First-principles data

crystal; symmetry; method; result
SmIr2P2; P4/nmm; r²SCAN; "avg. Bader vol. (Sm) 16.5 Å3; avg. Bader vol. (Ir) 18.5 Å3; avg. Bader vol. (P) 14.0 Å3"
CsSbPoO6; Imma; r²SCAN; "avg. Bader vol. (Cs) 35.5 Å3; avg. Bader vol. (Sb) 8.8 Å3; avg. Bader vol. (Po) 11.8 Å3; avg. Bader vol. (O) 14.8 Å3"
Sc5Cu2Al4; Pbam; r²SCAN; "avg. Bader vol. (Sc) 12.1 Å3; avg. Bader vol. (Cu) 22.0 Å3; avg. Bader vol. (Al) 23.9 Å3"
C10H8Cl2N2O3S2Sb2; P-1; r²SCAN+rVV10; "avg. Bader vol. (N) 10.0 Å3; avg. Bader vol. (H) 6.1 Å3; avg. Bader vol. (Sb) 23.5 Å3; avg. Bader vol. (C) 10.9 Å3; avg. Bader vol. (O) 14.8 Å3; avg. Bader vol. (S) 27.9 Å3"
COSCl2; P21/c; r²SCAN+rVV10; "avg. Bader vol. (C) 6.8 Å3; avg. Bader vol. (O) 18.0 Å3; avg. Bader vol. (S) 22.7 Å3; avg. Bader vol. (Cl) 28.2 Å3"
MgIrZn2; Fm-3m; r²SCAN; "avg. Bader vol. (Mg) 5.2 Å3; avg. Bader vol. (Ir) 24.4 Å3; avg. Bader vol. (Zn) 14.0 Å3"
Rb2LiNpS4; P2/m; r²SCAN+rVV10; "avg. Bader vol. (Rb) 26.8 Å3; avg. Bader vol. (Li) 4.0 Å3; avg. Bader vol. (Np) 18.5 Å3; avg. Bader vol. (S) 32.4 Å3"
Y2FeIn8; P4/mmm; r²SCAN; "avg. Bader vol. (Y) 17.1 Å3; avg. Bader vol. (Fe) 15.4 Å3; avg. Bader vol. (In) 26.0 Å3"
CsPaGeO5; C2/c; r²SCAN; "avg. Bader vol. (Cs) 32.8 Å3; avg. Bader vol. (Pa) 16.2 Å3; avg. Bader vol. (Ge) 8.5 Å3; avg. Bader vol. (O) 16.7 Å3"
CaZnAl3; I-4m2; r²SCAN; "avg. Bader vol. (Ca) 14.8 Å3; avg. Bader vol. (Zn) 22.4 Å3; avg. Bader vol. (Al) 20.0 Å3"
TlAgPSe3; P21/c; r²SCAN+rVV10; "avg. Bader vol. (Tl) 30.5 Å3; avg. Bader vol. (Ag) 21.3 Å3; avg. Bader vol. (P) 14.8 Å3; avg. Bader vol. (Se) 29.0 Å3"
LaScSb; I4/mmm; r²SCAN+rVV10; "avg. Bader vol. (La) 27.4 Å3; avg. Bader vol. (Sc) 17.9 Å3; avg. Bader vol. (Sb) 40.7 Å3"